DFT results

r2SCAN+rVV10 gives a 5-atom W cluster on α-cristobalite SiO2(101) with 4.9 single silanols per nm² (lowest heaped or upright form) (remark: may include a change of the surface itself) a minimum W-W interatomic distance in the cluster of 2.29 angstrom, a nearest-neighbor distance to a surface O atom of 2.13 angstrom, a total Bader charge of the cluster of 0.88 e, a Hirshfeld-partitioned net spin moment on the supported cluster of 0.1 μB and a binding energy of the cluster to the surface, relative to the free cluster in the same frozen geometry (positive if bound) of 3.33 eV.
r2SCAN+rVV10 gives a 4-atom W cluster on bare WC(0001), ending in W (lowest-energy non-flat-lying structure) (remark: the program warned about an electronic state) a minimum W-W interatomic distance in the cluster of 2.40 angstrom, a nearest-neighbor distance to a surface W atom of 2.60 angstrom, a total Bader charge of the cluster of -0.15 e, a Hirshfeld-partitioned net spin moment on the supported cluster of 1.4 μB and a binding energy of the cluster to the surface, relative to the free cluster in the same frozen geometry (positive if bound) of 14.66 eV.
r2SCAN+rVV10 gives a 6-atom W cluster on bare TaC(100) (lowest heaped or upright form) a minimum W-W interatomic distance in the cluster of 2.47 angstrom, a nearest-neighbor distance to a surface C atom of 2.01 angstrom, a total Bader charge of the cluster of 0.71 e, a Hirshfeld-partitioned net spin moment on the supported cluster of 0.4 μB and a binding energy of the cluster to the surface, relative to the free cluster in the same frozen geometry (positive if bound) of 18.64 eV.
DFT-PBEsol predicts that a 4-atom W cluster on θ-TaN(0001), with a full layer of NH in the places of the next N (lowest flat-lying form) (remark: an idealized termination; the flat form isn't level) has a minimum W-W interatomic distance in the cluster of 2.30 angstrom, a nearest-neighbor distance to a surface N atom of 1.99 angstrom, a total Bader charge of the cluster of 1.97 e, a Hirshfeld-partitioned net spin moment on the supported cluster of 0.9 μB and a binding energy of the cluster to the surface, relative to the free cluster in the same frozen geometry (positive if bound) of 5.58 eV.
r2SCAN+rVV10 predicts that a 5-atom W cluster on the bare TiC(100) surface (most stable of the structures adsorbed flat) has a minimum W-W interatomic distance in the cluster of 2.39 angstrom, a nearest-neighbor distance to a surface C atom of 1.95 angstrom, a total Bader charge of the cluster of 1.53 e, a Hirshfeld-partitioned net spin moment on the supported cluster of 2.6 μB and a binding energy of the cluster to the surface, relative to the free cluster in the same frozen geometry (positive if bound) of 16.03 eV.
r2SCAN+rVV10 predicts that W ad-cluster of 5 atoms on Ir(111) (most stable of the structures adsorbed flat) has a minimum W-W interatomic distance in the cluster of 2.51 angstrom, a nearest-neighbor distance to a surface Ir atom of 2.49 angstrom, a total Bader charge of the cluster of 2.52 e, a Hirshfeld-partitioned net spin moment on the supported cluster of 0.6 μB and a binding energy of the cluster to the surface, relative to the free cluster in the same frozen geometry (positive if bound) of 20.75 eV.
r2SCAN+rVV10 gives a 2-atom W cluster on Ta(110) (lowest flat-lying form) a minimum W-W interatomic distance in the cluster of 2.40 angstrom, a nearest-neighbor distance to a surface Ta atom of 2.52 angstrom, a total Bader charge of the cluster of -0.97 e, a Hirshfeld-partitioned net spin moment on the supported cluster of 0.0 μB and a binding energy of the cluster to the surface, relative to the free cluster in the same frozen geometry (positive if bound) of 10.27 eV.
r2SCAN+rVV10 gives W_6 cluster on monolayer MoTe₂ (lowest-energy non-flat-lying structure) (remark: the program warned about an electronic state) a minimum W-W interatomic distance in the cluster of 2.47 angstrom, a nearest-neighbor distance to a surface Te atom of 2.68 angstrom, a total Bader charge of the cluster of 0.96 e, a Hirshfeld-partitioned net spin moment on the supported cluster of 1.8 μB and a binding energy of the cluster to the surface, relative to the free cluster in the same frozen geometry (positive if bound) of 5.32 eV.
r2SCAN+rVV10 gives 3-atom W cluster on clean Ge(100), p(2×2) asymmetric-dimer reconstruction (lowest-energy motif found, surface reactions not excluded) (remark: may include a change of the surface itself; an atom lies within the surface; it reacts with the surface, and a lower structure may well be missing) a minimum W-W interatomic distance in the cluster of 2.37 angstrom, a nearest-neighbor distance to a surface Ge atom of 2.43 angstrom, a total Bader charge of the cluster of 1.20 e, a Hirshfeld-partitioned net spin moment on the supported cluster of 0.0 μB and a binding energy of the cluster to the surface, relative to the free cluster in the same frozen geometry (positive if bound) of 12.87 eV.
r2SCAN+rVV10 gives W ad-cluster of 4 atoms on Cu(100) (most stable of the structures adsorbed flat) a minimum W-W interatomic distance in the cluster of 2.38 angstrom, a nearest-neighbor distance to a surface Cu atom of 2.53 angstrom, a total Bader charge of the cluster of 0.74 e, a Hirshfeld-partitioned net spin moment on the supported cluster of 0.6 μB and a binding energy of the cluster to the surface, relative to the free cluster in the same frozen geometry (positive if bound) of 10.68 eV.
r2SCAN+rVV10 gives a 6-atom W cluster on the bare AlN(101̄0) surface (lowest-energy non-flat-lying structure) a minimum W-W interatomic distance in the cluster of 2.31 angstrom, a nearest-neighbor distance to a surface N atom of 2.00 angstrom, a total Bader charge of the cluster of 0.44 e, a Hirshfeld-partitioned net spin moment on the supported cluster of 0.1 μB and a binding energy of the cluster to the surface, relative to the free cluster in the same frozen geometry (positive if bound) of 11.68 eV.
r2SCAN+rVV10 gives W_2 cluster on monolayer MoS₂ (lowest-energy non-flat-lying structure) a minimum W-W interatomic distance in the cluster of 2.22 angstrom, a nearest-neighbor distance to a surface S atom of 2.40 angstrom, a total Bader charge of the cluster of 0.69 e, a Hirshfeld-partitioned net spin moment on the supported cluster of 1.3 μB and a binding energy of the cluster to the surface, relative to the free cluster in the same frozen geometry (positive if bound) of 2.26 eV.
r2SCAN+rVV10 predicts that W_5 cluster on monolayer MoSe₂ (lowest-energy non-flat-lying structure) has a minimum W-W interatomic distance in the cluster of 2.33 angstrom, a nearest-neighbor distance to a surface Se atom of 2.55 angstrom, a total Bader charge of the cluster of 1.17 e, a Hirshfeld-partitioned net spin moment on the supported cluster of 1.1 μB and a binding energy of the cluster to the surface, relative to the free cluster in the same frozen geometry (positive if bound) of 4.16 eV.
r2SCAN+rVV10 gives W_2 cluster on monolayer WS₂ (lowest-energy non-flat-lying structure) a minimum W-W interatomic distance in the cluster of 2.20 angstrom, a nearest-neighbor distance to a surface S atom of 2.44 angstrom, a total Bader charge of the cluster of 0.55 e, a Hirshfeld-partitioned net spin moment on the supported cluster of 1.1 μB and a binding energy of the cluster to the surface, relative to the free cluster in the same frozen geometry (positive if bound) of 1.85 eV.
r2SCAN+rVV10 predicts that a 3-atom W cluster on bare β-Si3N4(0001) (lowest flat-lying form) (remark: the surface is metastable, as it has a lower form) has a minimum W-W interatomic distance in the cluster of 2.46 angstrom, a nearest-neighbor distance to a surface N atom of 1.95 angstrom, a total Bader charge of the cluster of 1.83 e, a Hirshfeld-partitioned net spin moment on the supported cluster of 1.6 μB and a binding energy of the cluster to the surface, relative to the free cluster in the same frozen geometry (positive if bound) of 13.31 eV.
r2SCAN+rVV10 gives W ad-cluster of 4 atoms on Al(111) (lowest-energy non-flat-lying structure) a minimum W-W interatomic distance in the cluster of 2.35 angstrom, a nearest-neighbor distance to a surface Al atom of 2.52 angstrom, a Hirshfeld-partitioned net spin moment on the supported cluster of 0.0 μB and a binding energy of the cluster to the surface, relative to the free cluster in the same frozen geometry (positive if bound) of 9.12 eV.